Simulation summary

When Pb2PtSn3O12 [Cmmm] is calculated with r2SCAN+rVV10, the rigidity modulus is 76 GPa and the Young's modulus E is 202 GPa.
We ran the study of adsorption in HSE06+D4 (starting from r2SCAN's structures) on the (001) surface of orthorhombic CaHfO3 [Pnma] and found that its E_ads(F) from HSE06+D4 is 0.39 eV.